Computed values

cubic Zn8B12O25 (P-43m, cubic)
functional: G0W0 with the Bethe-Salpeter equation (from r2SCAN)
theoretical optical gap E_opt from G_0W_0 plus the Bethe-Salpeter equation: 5.29 eV
theoretical E_b of the optical-gap exciton: 0.76 eV